First-principles data

compound  symmetry  system  method  remark  formation energy [eV/atom]  expt.
SnGe4C  C2  -  revPBE  -  0.47  -
ordered ZrSe0.5S0.5  Imm2  -  PET-MAD-S 1.6 (machine-learned potential)  -  -1.71  -
Os2ZrMgC4  P4mm  -  DFT-PBE  -  0.33  -
Ru3Ta3P2  Pm  -  DFT-PBE  doubtful: it includes the strain energy of another functional's geometry  -0.32  -
NiFeW4B4  C2/m  -  DFT-PBEsol  -  -0.49  -
AlCdS2Cl  P2/m  -  MS2  doubtful: it includes the strain energy of another functional's geometry  -0.85  -
Li6S2HCl  C2  -  DFT-PBEsol  -  -1.11  -
Ge6S3SeTe2  C2/m  -  DFT-r2SCAN  -  -0.07  -
TiVGe2Si2  F222  -  DFT (LDA)  doubtful: it includes the strain energy of another functional's geometry  -0.46  -
ZnSn4S5  I4/mmm  -  DFT-PBEsol  -  -0.45  -
Al12MoCrTi2  P4/mmm  -  DFT-PBE  doubtful: it includes the strain energy of another functional's geometry  -0.31  -
Hf2MoSi6  I4/mmm  -  MACE-MPA-0 (machine-learned potential)  -  -0.41  -
MgCaCl4  C2/m  C2/m order with 50% unlike pairs  r²SCAN+rVV10  -  -2.48  -
B1 HfN  -  -  DFT-r2SCAN  -  -1.99  formation enthalpy -88.2 kcal/mol (B1, 298 K)
HfZr2O6  P-3m1  -  DFT-PBE  -  -3.42  -
GaIn2Sb3  Cc  -  DFT-PBE  -  -0.12  -